Simulation summary

At the B3LYP-D4/C-PCM level, the intermediate in the aqueous cleavage of the Si-C bond of Si(OH)3-CH2SiH3 (a cluster model of SiC or SiCO) by water (helped by NH3) (3 further explicit waters, etchant at 1 mol/L, associative path; at this point: adduct) shows a r(Si–C_leaving) of 1.891 angstrom. According to HSE06 (relaxed in HSE06), fluorine incorporated in place of oxygen in a low-density amorphous InGaZnO4 network (mass density 5.24 g/cm³) (site: O, original coordination: 2 Ga (1.80, 1.87 Å) + 1 Zn (1.95 Å), Fermi level: CBM, reference states: ½F2 and ½O2) (remark: a learned potential made the glass; not checked against measurements; one site in one model; the ion has left its site, so it's more like an interstitial near a neutral vacancy) has an E_f (q = -1) of 0.29 eV. According to LC-ωPBE-D3(BJ)/SMD//B3LYP-D4, the formation of SiHF(SiH3)2 and H2O from HF and SiH(OH)(SiH3)2 in aqueous solution (1 M undissociated species in pure water, implicit solvent only) (remark: checked against only a few measurements; the continuum hydrates HF too weakly) has a reaction free energy at 25 °C of -30.5 kJ mol⁻¹. According to RPBE, germanium volume diffusion in crystalline fcc gold (remark: the same calculation in r2SCAN missed its lab check) has an activation enthalpy of diffusion, including any defect formation enthalpy of 0.58 eV. At the DLPNO-CCSD(T)/CBS//B3LYP-D4 plus ωB97M-V/SMD solvation level, the aqueous cleavage of the B-O bond of [B(OH)F2-OSiH3]⁻ (a cluster model of borosilicate glass) by water (3 further explicit waters, in pure water, dissociative path) (remark: this method missed its lab check; no saddle was found, so a constrained structure stands in for it) shows a Gibbs energy of the first transition state relative to the separated reactants (B-O breaks, 25 °C) of 110.0 kJ/mol. According to scalar-relativistic ωB97M-V, an isolated neutral V–Cr atom pair (lowest electronic state obtained, classical binary collision, repulsive part of the potential only, energy in the centre-of-mass frame) (remark: not checked against measurements) has a momentum-transport cross section for collisions at 100 eV of 2.75 Å², a momentum-transport cross section for collisions at 300 eV of 1.76 Å², a momentum-transport cross section for collisions at 1000 eV of 0.984 Å² and a momentum-transport cross section for collisions at 3000 eV of 0.488 Å². At the optB88-vdW//rev-vdW-DF2 level, COH surface species on a Mo3Si(110) slab with silicon termination (remark: the same calculation in rev-vdW-DF2 missed its lab check) shows an E_form (ref. CH4(g), H2O(g), H2(g)) of 2.05 eV. According to rev-vdW-DF2, CH3CH adsorbed on Si-terminated NiSi2(111) has a Bader charge on the adsorbate (net) of -0.82 e, an adsorption-induced work function change at a coverage of one adsorbate per 1.15 nm² of -0.20 eV and an upper end of the adsorbate's harmonic vibrational spectrum of 2982 1/cm. According to DFT-r2SCAN, ZnO (hexagonal, P63mc) with 6.25% La occupancy on the Zn site (2.6×10²¹ cm⁻³) (periodic charge-neutral doping, pristine r2SCAN lattice constants, SOC not included) (remark: the same calculation in HSE06 missed its lab check) has a theoretical E_g(doped) − E_g(undoped), taken between host-like band edges of 0.022 eV. According to r2SCAN+rVV10, lone molybdenum atom on a free-standing one-layer 1H-MoSe2 membrane with a small pore of two neighbouring missing Se columns (remark: this method missed its lab check) has a binding energy at the global-minimum site with respect to the free atom, positive if bound of 4.83 eV, a penetration transition-state energy vs. free atom of -3.91 eV, an energy change on moving one Mo atom from the bulk to its most stable site of 1.16 eV, a saddle-point energy for Mo permeation through the sheet, relative to bulk Mo of 2.08 eV, an energy relative to an adatom on the pristine sheet at its deepest site of -3.86 eV and an energy of the penetration transition state referenced to the adatom on the pristine sheet of -2.94 eV. At the detailed balance with unit sticking on rev-vdW-DF2 level, SiH3N(C(CH3)(NCH(CH3)2))(CH(CH3)2) adsorbed on Co(0001) (remark: this method missed its lab check on binding energies; some starts fell apart, so it may be short-lived) shows a log10 of the thermal desorption rate constant k_des in s⁻¹ at 200 °C of 12.5, a log10 of the thermal desorption rate constant k_des in s⁻¹ at 300 °C of 13.3 and a log10 of the thermal desorption rate constant k_des in s⁻¹ at 400 °C of 13.9. According to rev-vdW-DF2, Si-terminated PtSi(011) slab (axes b < a < c) carrying adsorbed CH2NCH2 (remark: this method missed its lab check) has an E_form (ref. CH4(g), NH3(g), H2(g)) of 2.15 eV.